Calculated properties

Q: What does PET-OMAD-S+D3(BJ) (machine-learned potential) give for TiAsCl (P3m1, trigonal)?
A: The lowest optical phonon at the zone centre (negative if imaginary) is 164.7 cm⁻¹.

Q: What does MACE-MPA-0 (machine-learned potential) give for wurtzite SiGe (P6_3mc, hexagonal) (uniaxial strain ∥ [0001]: -3.6%)?
A: The lowest optical phonon at the zone centre (negative if imaginary) is 90.17 cm⁻¹.

Q: What does PET-MAD-S 1.6 (machine-learned potential) give for BaCuSF (P4/nmm) (on the lattice of BaCuSeF)?
A: The lowest optical phonon at the zone centre (negative if imaginary) is 30.14 cm⁻¹.

Q: What does PET-MAD-S 1.6 (machine-learned potential) give for the hafnium tungsten nitride HfWN (Cm, monoclinic)?
A: The lowest optical phonon at the zone centre (negative if imaginary) is 86.58 cm⁻¹.

Q: What does DFT (r2SCAN) give for Ge7Si (Amm2, orthorhombic) (+4.5% shear, axes [001] and [100])?
A: The lowest optical phonon at the zone centre (negative if imaginary) is 64.02 cm⁻¹.

Q: What does MS2 give for rubidium hydride (P6_3/mmc, hexagonal)?
A: The lowest optical phonon at the zone centre (negative if imaginary) is 55.34 cm⁻¹.

Task: estimate the PET-OMAD-S+D3(BJ) (machine-learned potential) result for the cadmium zinc oxide CdZn3O4 (P3m1, trigonal) (uniaxial strain ∥ [0001]: +3%).
Answer: lowest optical phonon at the zone centre (negative if imaginary) 41.60 cm⁻¹

Q: What does MACE-MPA-0 (machine-learned potential) give for the strontium ruthenium hafnium oxide Sr2RuHfO6 (I4/m, tetragonal)?
A: The lowest optical phonon at the zone centre (negative if imaginary) is -36.35 cm⁻¹.

Q: What does DFT (PBE) give for Ti2GaAl intermetallic (Cmmm, orthorhombic)?
A: The lowest optical phonon at the zone centre (negative if imaginary) is 123.5 cm⁻¹.

Task: estimate the DFT (PBE) result for the magnesium zinc oxide Mg3ZnO4 (Cmmm, orthorhombic) ((001) in-plane biaxial strain of +2.4%).
Answer: lowest optical phonon at the zone centre (negative if imaginary) 132.2 cm⁻¹ and mean electronic relative permittivity 3.759

Task: estimate the PET-OMat-S (machine-learned potential) result for PdNiS2 (Pmm2).
Answer: lowest optical phonon at the zone centre (negative if imaginary) 51.74 cm⁻¹

Task: estimate the DFT (PBEsol) result for In2GaP2Sb (Imm2, orthorhombic) (cell parameters taken from In2GaAs2Sb).
Answer: lowest optical phonon at the zone centre (negative if imaginary) 62.91 cm⁻¹

Q: What does MACE-MPA-0 (machine-learned potential) give for cinnabar mercury(II) telluride (3 GPa)?
A: The lowest optical phonon at the zone centre (negative if imaginary) is 26.66 cm⁻¹.

Q: What does MACE-MPA-0 (machine-learned potential) give for the barium strontium gallium arsenide BaSrGa2As2 (Pm, monoclinic)?
A: The lowest optical phonon at the zone centre (negative if imaginary) is 59.08 cm⁻¹.

Q: What does DFT (PBEsol) give for the yttrium scandium indium nitride Y2ScInN4 (C2/m, monoclinic) (uniaxial strain ∥ [001]: +2.4%)?
A: The lowest optical phonon at the zone centre (negative if imaginary) is 107.7 cm⁻¹ and the mean electronic relative permittivity is 9.559.

Task: estimate the DFT (PBEsol) result for FeTeS (Pmn21).
Answer: lowest optical phonon at the zone centre (negative if imaginary) 126.8 cm⁻¹